Computed values

Formula	Symmetry	System	Functional	Adsorption energy of OOH by BEEF-vdW [eV]
Pd5Se2	C2/c	(310) surface, slab: large	BEEF-vdW, on RPBE's structures	4.133